Simulation summary

[HSE06@PBE] SnGeO4 (P21/c), +1.6% biaxial strain in the (001) plane, other dimensions held: calculated band gap = 1.99 eV